DFT results

CuAgO [Cmcm, #63] (+1.5% biaxial strain parallel to (100)) was studied in DFT-PBEsol, where its calculated minimum direct energy gap equals 1.037 eV.

Mn3Fe3Sn2 [P-6m2] (+3% biaxial strain in the (0001) plane) was studied in AM05 (remark: doubtful: the cell may not be fully relaxed), where its magnetic moment per atom equals 1.9 μ_B/atom.

lanthanum ferrite (LaFeO3) [Imma, #74] was studied in DFT-PBEsol, where its density of states N(E) averaged over approximately EF ± 0.2 eV equals 0.546 states/eV per atom, its degree of spin polarisation around EF equals -64.42 %, its largest local spin magnetic moment μ_spin equals 2.551 μ_B and its relative energy vs. the Pm-3m polymorph equals -13.90 meV/atom. Measurements on LaFeO3 (Pnma) find an ordered moment of 4.6 μB (for Fe).

A sheet of NbSe2 was studied in PET-MAD-S 1.6 (machine-learned potential) (remark: without LO-TO splitting), where its highest phonon wavenumber at q = 0 (without LO–TO splitting) equals 277 1/cm.

Within DFT-PBE, zinc blende ZnS [F-43m, #216] is found to have a calculated electronic band gap of 2.2 eV. Experimentally, it has a band gap of 3.6 eV (β, 0 K).

Within PET-OMat-S (machine-learned potential), Al4CdAs4S [R3m, #160] is found to have an E_f of -0.5 eV per atom.

Within GLLB-SC, CdTl2GeTe4 [I-42m, #121] is found to have a calculated electronic band gap of 0.9 eV.

AlLu4LiS8 [F-43m, #216] was studied in DFT-PBEsol, where its electron effective mass equals 0.39 mₑ.

Within DFT-PBE, cubic perovskite cesium strontium fluoride is found to have a V/N of 22 Å³ per atom.

Within GW (G0W0 from PBE), MoSSe [P-6m2] (+3.6% biaxial strain in the (0001) plane) (remark: doubtful) is found to have a calculated minimum direct energy gap of 1.349 eV.

Within PET-OMat-S (machine-learned potential), ZnHg2S2Se [P3m1, #156] (-3% strain along the [1-100] axis, no transverse cell relaxation) is found to have an elastic strain energy of 5.657 meV/atom and a σ_uniaxial (tensile > 0) of -2.355 GPa.

Within DFT-PBE, AlSc2Y3N6 [P3m1, #156] (P3m1 configuration, 14% heteroatomic pairs) is found to have an energy per atom referenced to the P3m1-ordered phase with 29% unlike pairs of 6.395 meV/atom.

Ge2As2Te5 [P-3m1, #164] (-1.6% biaxial strain parallel to (0001)) was studied in rev-vdW-DF2 (remark: doubtful: the gap is so narrow that the bands may be inverted), where its direction-averaged hole mass mh (harmonic mean) equals 0.121 mₑ.

TiMg2GeO6 [R3, #146] (+0.5% biaxial strain parallel to (0001)) was studied in DFT-PBEsol, where its electron effective mass equals 1.33 mₑ.

Within optB88-vdW, Mo3SnTe8 [Pm, #6] is found to have a density of states N(E) averaged over approximately EF ± 0.4 eV of 0.532 states/eV per atom.

Within HSE03, a two-dimensional structure of Sn3ZrS7Se is found to have a calculated electronic band gap of 1.2 eV.

Within DFT-PBEsol, α-tungsten trioxide [P4/nmm, #129] is found to have a min. optical phonon freq. at Γ (imag. as negative) of -180.7 1/cm.

CrMoBe4 [P-3m1, #164] was studied in DFT-PBE, where its magnetic moment per atom equals 0.0 μ_B/atom.

Within DFT-PBE, ZnMgO2 [R3m, #160] (+0.8% biaxial strain parallel to (0001)) is found to have a V/N of 13 Å³ per atom.

Within DFT-PBEsol, AlGaNP [R3m, #160] (remark: doubtful: it includes the strain energy of another functional's geometry) is found to have an E_f of -0.3 eV per atom.

AlYN2 [P3m1, #156] was studied in DFT-PBE, where its direction-averaged hole mass mh (harmonic mean) equals 1.755 mₑ.

Within DFT-r2SCAN, hafnium monosilicide (HfSi) [Pnma, #62] (at the lattice parameters of TiSi) is found to have a density of states N(E) averaged over approximately EF ± 0.4 eV of 0.204 states/eV per atom.

tellurium-I was studied in CHGNet 0.3.0 (machine-learned potential) (remark: doubtful: it relaxed to a cell whose proportions differ from the given one's by over 8%), where its bulk modulus equals 19 GPa. Measurements on Te (P3121) find a bulk modulus of 23 GPa (measurement temperature between 1 and 300 K).

Within PBE+D3(BJ), chloromagnesite (magnesium chloride) (under an applied pressure of 1 GPa) is found to have a static dielectric constant κ of 5.